Calculated properties

[optPBE-vdW] NaSc2BiO6 (sodium scandium bismuth oxide) [#146], at 16 GPa: lowest optical phonon at the zone centre (negative if imaginary) = 162.8 cm⁻¹
[RPA@r²SCAN] scandium tantalate [#119]: formation energy = -3.4 eV/atom
[PET-OMat-S+D3(BJ) (machine-learned potential)] magnesium telluride [#166], +2% [11-20] uniaxial strain: lowest optical phonon at the zone centre (negative if imaginary) = 60.41 cm⁻¹
[rVV10] Pb4SnSSe4 [#160] (remark: doubtful: it includes the strain energy of another functional's geometry): formation energy = -0.6 eV/atom
[GGA-PBEsol] Cs2AuCl (cesium gold chloride) [#225]: Poisson's ratio (Hill average) = 0.251, longitudinal speed of sound in a polycrystal = 2.202 km/s, transverse speed of sound in a polycrystal = 1.270 km/s, elastic Debye temperature = 128.3 K
[v2-sregTM] tungsten digermanide [#139], +0.5% [110] uniaxial strain: density of states within about 0.2 eV of the Fermi level = 0.238 states/eV per atom, mean Fermi velocity = 4.417 10⁵ m/s
[vdW-DF2] Bi2OSe2 [#36]: mean electron effective mass = 0.32 m_e
[HISS] Ti3Ir2AuGa2Al [#38]: density of states within about 0.2 eV of the Fermi level = 0.230 states/eV per atom
[r²SCAN+D3(BJ)] As4S3O [P1]: lattice constant a = 5.498 Å, lattice constant b = 5.518 Å, lattice constant c = 6.566 Å, density = 3.832 g/cm³, mean distance to the nearest neighbour = 2.109 Å, shortest distance from S to its first shell of neighbours = 2.251 Å
[r²SCAN] SrLi2GeS2Se2 [C2], -2% biaxial strain in the (001) plane: lowest optical phonon at the zone centre (negative if imaginary) = 86.55 cm⁻¹, mean electronic relative permittivity = 4.977, long-wavelength refractive index (mean over directions) = 2.231
[r²SCAN] SnHf2SiO8 [Immm]: lowest optical phonon at the zone centre (negative if imaginary) = 53.84 cm⁻¹, mean lattice thermal conductivity at 300 K = 13.38 W/(m K), mean lattice thermal conductivity at 300 K with a single isotope of each element = 13.52 W/(m K)
[TPSS] LaAg2GeSi [#107]: density of states within about 0.2 eV of the Fermi level = 0.259 states/eV per atom